Task: estimate the DFT (PBE) result for RuNiCu(110) surface (space group I4mm) (5.5 Å slab).
Answer: mean nearest-neighbor separation 2.500 Å, slab thickness between the outermost nuclei 3.608 Å and shortest interatomic contact 2.475 Å

Task: estimate the DFT (PBEsol) result for Ga$_{4}$Te$_{3}$S (space group P1).
Answer: calculated largest energy gap near the Fermi level 0.591 eV and calculated highest occupied to lowest unoccupied eigenvalue gap 0.591 eV

Q: What does DFT (PBEsol) give for RuNiAl$_{2}$(110) surface (space group P4/mmm) (8.4 Å slab)?
A: The E$_{vac}$ − E$_{F}$ is 4.87 eV.

Q: What does DFT (PBE) give for the (11-20) surface of RhCo (space group R-3m) (4.0 Å film)?
A: The magnetic moment per atom is 1.39 μB per atom.

Task: estimate the r2SCAN+rVV10 result for a two-dimensional crystal of SnPb$_{3}$O$_{4}$ (remark: doubtful: it includes the strain energy of another functional's geometry).
Answer: ΔH$_{f}$ -1.31 eV atom⁻¹

Q: What does r2SCAN meta-GGA give for LiLaVO$_{4}$(100) surface (space group P4/nmm) (3.8 Å slab) (remark: doubtful: differences from other cells or methods may come from unequal k-meshes, smearings or other settings)?
A: The degree of spin polarisation around E$_{F}$ is 100 %.

Q: What does DFT (PBEsol) give for Ni$_{3}$Al$_{4}$(001) surface (space group C2/m) (9.1 Å slab)?
A: The mean nearest-neighbor separation is 2.374 Å, the slab thickness between the outermost nuclei is 7.391 Å and the shortest interatomic contact is 2.338 Å.

Q: What does DFT (PBEsol) give for a two-dimensional crystal of GeSb$_{2}$Te$_{4}$ (remark: doubtful)?
A: The E$_{vac}$ − E$_{VBM}$ is 4.57 eV.

Q: What does DFT (PBEsol) give for Y2AlSnSi2 (space group C2/m)?
A: The cell length a is 10.07 Å, the b is 4.151 Å, the cell parameter along the c axis is 5.894 Å, the ρ is 5.119 g/cm^3, the mean nearest-neighbor separation is 2.771 Å and the angle β between the conventional lattice vectors a and c is 92.19 deg.

Q: What does PET-OMat-S (machine-learned potential) give for a sheet of GeSb2Se4 (space group R3m) (1 layer) (remark: doubtful: it includes the strain energy of another functional's geometry)?
A: The ΔH$_{f}$ is -0.23 eV atom⁻¹.

Task: estimate the DFT (PBE) result for WTiO$_{4}$ (space group I-4m2).
Answer: ΔH$_{f}$ -2.36 eV atom⁻¹

Task: estimate the DFT (PBEsol) result for Zr$_{4}$TaC$_{5}$(110) surface (space group I4/mmm) (4.6 Å slab).
Answer: electronic density of states near the Fermi level (within about 0.2 eV) 0.265 states/eV per atom

Task: estimate the DFT (PBE) result for HfZrO$_{4}$(010) surface (space group P2$_{1}$/m) (3.6 Å slab).
Answer: E$_{vac}$ − E$_{VBM}$ 6.06 eV

Task: estimate the r2SCAN meta-GGA result for the (001) surface of LiAgF4 (space group P21/c) (12.1 Å film).
Answer: E$_{vac}$ − E$_{VBM}$ 8.89 eV

Task: estimate the MACE-MPA-0 (machine-learned potential) result for TaRuCoAl (space group P4mm).
Answer: ΔH$_{f}$ -0.52 eV atom⁻¹

Q: What does DFT (PBEsol) give for Li$_{Zn}$ (next to 3 S and 1 Se) in Zn$_{2}$SSe (space group P3m1) (site fraction 1/18)?
A: The cell length a is 3.865 Å, the cell parameter along the c axis is 6.408 Å, the ⟨d$_{NN}$⟩ (dopant site, 4-fold coordination) is 2.410 Å and the relative change in volume per atom is -0.180 %.

Task: estimate the PBE+D3(BJ) result for Cl$_{S}$ in Al$_{2}$SeS (space group P-6m2) (site fraction 1/18).
Answer: cell length a 3.639 Å, cell parameter along the c axis 16.03 Å, ⟨d$_{NN}$⟩ (dopant site, 3-fold coordination) 2.519 Å and relative change in volume per atom -0.234 %

Q: What does PBEsol+D3(BJ) give for a two-dimensional crystal of CaBiS$_{2}$F (space group P4/nmm) (1L nanosheet)?
A: The E$_{vac}$ − E$_{VBM}$ is 4.97 eV.

Q: What does r2SCAN meta-GGA give for Y substituting for V in VTiSi2 (space group Cmmm) (1 in 8)?
A: The substitution energy is -0.13 eV.

Q: What does DFT (PBE) give for the (100) surface of eta2-AlCu (space group C2/m) (10.9 Å film)?
A: The mean nearest-neighbor separation is 2.468 Å, the slab thickness between the outermost nuclei is 9.697 Å and the shortest interatomic contact is 2.348 Å.

Q: What does r2SCAN meta-GGA give for v$_{Li}^{×}$ (9-fold site) in Li$_{3}$Bi (space group P6$_{3}$/mmc) (24-atom supercell, Li-rich conditions) (remark: doubtful: it includes the strain energy of another functional's geometry)?
A: The defect formation enthalpy ΔH$_{f}$ is 1.48 eV.

Task: estimate the DFT (PBE) result for Nb$_{2}$C(10-10) surface (space group P-3m1) (10.9 Å slab).
Answer: mean nearest-neighbor separation 2.161 Å, slab thickness between the outermost nuclei 9.464 Å and shortest interatomic contact 2.102 Å

Task: estimate the SCAN result for Hf substituting for Sn in a sheet of TiSn2S6 (1 in 6) (remark: doubtful: the cells may differ in a second way, such as a distortion that only some of them made, so their differences needn't come from the stated change).
Answer: E$_{vac}$ − E$_{CBM}$ 5.85 eV

Task: estimate the optB88-vdW result for Cs$_{2}$SiF$_{6}$(110) surface (space group Fm-3m) (12.5 Å slab).
Answer: E$_{vac}$ − E$_{VBM}$ 8.15 eV